Computed values

DD-PBE0 gives a neutral tin monovacancy in SnAl2O4 in Ama2, orthorhombic (calculated in a cell of 42 atoms) (remark: doubtful) a computed largest eigenvalue gap in the neighborhood of the Fermi level of 2.994 eV. rVV10 predicts that a (10-10) film of CsMo3Te3 (about 9 Å thick) (remark: doubtful) has an E_vac − EF of 2.98 eV. r2SCAN+SOC gives a (100)-oriented HfTaNb surface in I4mm, tetragonal (5.0 Å thick) (remark: doubtful) a N(E) within ~0.2 eV of EF of 0.990 states/eV per atom. HSE06 predicts that IrNiCuAl in F-43m, cubic (remark: doubtful: it includes the strain energy of another functional's geometry) has an E_f of -0.45 eV atom⁻¹. PBEsol gives gold incorporated on the platinum sublattice (next to 8 Pt and 4 Zn) in Pt5Pd2Zn in I4/mmm, tetragonal (site fraction 1/25) a N(E) within ~0.4 eV of EF of 0.988 states/eV per atom. LDA+SOC gives a (0001)-oriented CrRu3 surface in P63/mmc, hexagonal (8.4 Å thick) a N(E) within ~0.2 eV of EF of 1.109 states/eV per atom. r2SCAN gives a (100)-oriented Cs3TaO4 surface in I-42m, tetragonal (15.3 Å thick) an electron affinity of 1.57 eV. HSE06 predicts that titanium incorporated on the indium sublattice in BiInO3 in Pnma, orthorhombic (site fraction 1/8) has a computed largest eigenvalue gap in the neighborhood of the Fermi level of 2.219 eV, a computed energy of the lowest unoccupied state relative to the highest occupied state of 2.219 eV, a net μ_spin per cell of 1 μB and a maximum spin magnetic moment on a single atom of 0.770 μB. PBEsol gives Y4ZnC2Bi in P-6m2, hexagonal a mean atomic volume of 21.1 Å³/atom. r2SCAN gives a (010)-oriented V4Rh surface in C2/m, monoclinic (6.2 Å thick) a mean nearest-neighbor separation of 2.455 Å, a film thickness (nucleus to nucleus) of 4.160 Å and a closest atom–atom distance of 2.434 Å. PBEsol gives S substituting for As (site 1 of 2) in Al4As3Sb in I-42m (1 in 15) a substitution energy E_sub of 0.18 eV. r2SCAN gives a (101)-oriented film of NbRh (~11 Å thick, outermost Nb replaced by Ta) an E_vac − EF of 4.49 eV.